Calculations on MnCuN in P4/nmm (at 12 GPa) with r2SCAN-L yield a net magnetization of 0.93 μB/atom.

Calculations on Fe4Ag5 in I4/mmm (on the lattice of Fe4Pt5) with LDA yield a net magnetization of 1.12 μB/atom.